First-principles data

## SrPtAs (space group P63/mmc), r2SCAN structure
r²SCAN + Boltzmann transport with a constant relaxation time results
remark: this method missed its lab check on Hall coefficients for a constant mean free path; so anisotropic that a polycrystal's value can lie far from the mean
ordinary Hall coefficient for B ∥ a and ωcτ ≪ 1 at 295 K (RH < 0 for electrons): 2.66 ×10⁻¹⁰ m³/C
normal Hall coefficient at 295 K in a weak magnetic field parallel to c (negative for n-type conduction): 5.23 ×10⁻¹⁰ m³/C
ordinary Hall effect (OHE) coefficient averaged over orientations at 295 K (weak field, negative for electrons): 3.52 ×10⁻¹⁰ m³/C

## N(CH3)2_ads + H2O_ads → HN(CH3)2_ads + OH_ads over W(110)
harmonic transition-state theory on r²SCAN+rVV10//rev-vdW-DF2 results
remark: the same calculation in rev-vdW-DF2 missed its lab check on barriers
log₁₀(k1/s⁻¹), forward step, per site with θ = 1 for each adsorbed reactant, T = 200 °C: 7.5
log₁₀(k1/s⁻¹), forward step, per site with θ = 1 for each adsorbed reactant, T = 300 °C: 8.4
log₁₀(k1/s⁻¹), forward step, per site with θ = 1 for each adsorbed reactant, T = 400 °C: 9.0
lg(k_rev/s⁻¹) at 300 °C, site-normalised, unit coverages: 4.0

## gas-phase electron-impact dissociative ionization AlBrI2 + e⁻ → I⁺ + AlBrI + 2e⁻
CCSD(T)//ωB97X-D3(BJ) results
remark: not checked against measurements
thermodynamic energy threshold E_thr at 0 K: 13.60 eV

## Ni5Al3 (space group Cmmm, No. 65), Al_Ni defect, Ni on Wyckoff site 4h, axes chosen so that a < b
RPBE + dilute-defect thermodynamics results
remark: not checked against measurements
E_f,eff (low T, stoichiometric composition): 1.43 eV

## IrI3* → IrI2* + I* on Al/Ir-terminated IrAl(110)
r²SCAN+rVV10//rev-vdW-DF2 results
remark: the same calculation in rev-vdW-DF2 missed its lab check
forward activation barrier from the adsorbed reactant: 0.08 eV

## polar orthorhombic (Pca21) ZrO2 with La on 6.25% of the cation sites and Nb on 6.25% of the cation sites, (001)-oriented film, ε = +2% (biaxial), one Zr28La2Nb2O64 special quasirandom structure, monodomain, x1 along the long cell axis, x3 along P referenced to fluorite
DFT-PBEsol results
remark: not checked against measurements
elastic stiffness constant C11: 188 GPa
elastic stiffness constant C22: 323 GPa
elastic stiffness constant C33: 314 GPa
elastic stiffness constant C23: 102 GPa
elastic stiffness constant C13: 57 GPa
elastic stiffness constant C12: 54 GPa

## a-Al2O3 with an OH site density of 7.2 sites/nm², reaction [C4H12NSi]* + Mo(PhEt)2 → [C4H12NSi]Mo(PhEt)* + PhEt (Mo(PhEt)2 = bis(ethylbenzene)molybdenum) at a full inhibitor layer of bis(dimethylamino)dimethylsilane (bound by SiMe2(NMe2)2 + H* → SiC4H12N* + C2H7N; 1.8 per nm²), supercell area 1.11 nm², p_gas = 10 Pa
transition-state theory on optB88-vdW//r²SCAN+rVV10 results
remark: not checked against measurements; crowded by its periodic images; from a constrained structure, not a true saddle; one patch of a glass that a learned potential made; the slab has a lower form; with estimated vibrations
Arrhenius Ea of the reaction from the adsorbed state at 250 °C: 2.03 eV
lg(k/s⁻¹) for the reaction starting from the adsorbed state, 250 °C: -7.3

## a free-standing (111) film of 5 cation layers cut from cubic (Fm-3m) HfO2, with 4 H2O taken up on each face per 44 Å² cell
r²SCAN+rVV10 results
remark: not checked against measurements; the film left that phase as it relaxed, and what it became depends on the search; some molecules are loosely bound and turn easily; sensitive to the arrangement of H
average bond length d of OH with 2 cation neighbors on the lower-vacuum-level side: 2.31 angstrom
⟨q_Bader⟩ for OH coordinated by 2 cations on the lower-E_vac surface: -0.70 e
mean Bader charge of H2O bound to no cations (at the face with the lower vacuum level): -0.01 e
avg. bond length of H2O bound to 1 cation (lower-E_vac face): 2.27 angstrom
mean QTAIM charge of H2O bonded to 1 cation at the surface with the lower vacuum energy level: 0.00 e

## amorphous Si3N4 surface with 4.3 NH2 nm⁻² and 4.3 NH nm⁻², WF6 adsorbed on a full inhibitor layer of acetylacetone (enol) (bound by Hacac + NH2* → C5H7O2* + NH3; 3.4 per nm²), cell footprint 1.16 nm²
transition-state theory on optB88-vdW//r²SCAN+rVV10 results
remark: not checked against measurements; one patch of a glass that a learned potential made; the slab has a lower form; with estimated vibrations
decadic logarithm of the molecular desorption rate constant in s⁻¹ at 250 °C: 12.5

## clean Ru(0001) surface, reaction [C3H7O]* + Hf(NMe2)4 → NMe2* + [C3H7O]Hf(NMe2)3 (Hf(NMe2)4 = tetrakis(dimethylamido)hafnium) at a full inhibitor layer of isopropanol (bound by iPrOH → C3H7O* + ½ H2; 3.8 per nm²), less one molecule per cell,, supercell area 1.57 nm², p_gas = 10 Pa
transition-state theory on rev-vdW-DF2//r²SCAN+rVV10 results
remark: not checked against measurements; from a constrained structure, not a true saddle; the top may be a constrained point on the way into the layer; with estimated vibrations
log10 of the net rate per site in s⁻¹ at 150 °C, for this reaction in the absence of competing ones: -6.4
log10 of the net rate per site in s⁻¹ at 250 °C, for this reaction in the absence of competing ones: -6.4
log10 of the net rate per site in s⁻¹ at 350 °C, for this reaction in the absence of competing ones: -6.3

## α-quartz SiO2, Sc_Si defect, charge +1, spin 1, about C1 symmetry, nucleus: Si with 4 O at 1.59 to 1.67 Å, 3.96 Å from the atom with the most spin
r²SCAN on HSE06 geometries results
remark: a lower, rearranged state exists; the isotropic part lacks core polarization
²⁹Si Fermi contact term: 17.6 MHz
anisotropic HF interaction constant b for ²⁹Si (defined by A∥ = a + 2b): -0.49 MHz

## gaseous TaCl5(py), name: pentachloro(pyridine)tantalum
binary-encounter-Bethe (BEB) theory on Hartree-Fock orbitals with an ωB97M-V threshold results
remark: not checked against measurements; Hartree-Fock's electronic state may differ from DFT's
rate coefficient for ionization by electron impact (Maxwell–Boltzmann distribution, k_BT_e = 2 eV): 4.4e-16 m³/s
rate coefficient for ionization by electron impact (Maxwell–Boltzmann distribution, k_BT_e = 3 eV): 4.5e-15 m³/s
rate coefficient for ionization by electron impact (Maxwell–Boltzmann distribution, k_BT_e = 5 eV): 3.4e-14 m³/s
rate coefficient for ionization by electron impact (Maxwell–Boltzmann distribution, k_BT_e = 10 eV): 1.9e-13 m³/s

## amorphous InGaZnO4 (cooled at 3 K/ps), O atom (bonded to 1 In, 1 Ga and 1 Zn at 1.80 to 2.06 Å), defect-free, quenched sample 2
r²SCAN with semicore states results
remark: such values missed their lab check; a learned potential made the glass
¹⁷O NMR quadrupolar coupling parameter C_Q: 4.04 MHz

## isolated Pt adatom on the bare TiN(100) surface
r²SCAN+rVV10 results
remark: this method missed its lab check on metal adatoms; the program warned about an electronic state
atomic adsorption energy with respect to the isolated atom (negative means binding): -4.258 eV

## gaseous Mo(C6H6)(CO)3, name: (benzene)tricarbonylmolybdenum
ωB97M-V without VV10//ωB97X-D3(BJ) results
remark: not checked against measurements
mean electronic polarisability at zero frequency: 22.5 Å3

## polar orthorhombic (Pca21) Hf0.5Zr0.5O2 with La on 3.12% of the cation sites, Y on 3.12% of the cation sites and compensating vacancies on 1.56% of the O sites, stress-free, one quasi-random Hf15Zr15LaYO63 cell, uniform polarization reversal through the tetragonal structure
DFT-PBEsol results
remark: the same calculation in r2SCAN+rVV10 missed its lab check; real films switch at far lower fields
forward intrinsic coercive field (maximum-slope estimate from the switching path): 10.4 MV/cm
intrinsic switching field from the maximum slope of the energy path, backward: 7.6 MV/cm